Computed values

* tetragonal rutile O2Sn, Mo atom occupying a Sn lattice site, charge 0, spin 1, about C2h symmetry, nucleus: Sn with 6 O at 2.05 to 2.07 Å, 3.72 Å from the atom with the most spin, mean of 2 alike: HSE06 (remark: the isotropic part lacks core polarization) smallest-magnitude principal value of the ¹¹⁹Sn hyperfine tensor -69.5 MHz, principal ¹¹⁹Sn hyperfine coupling constant of intermediate magnitude -69.9 MHz, largest-magnitude principal value of the ¹¹⁹Sn hyperfine tensor -75.0 MHz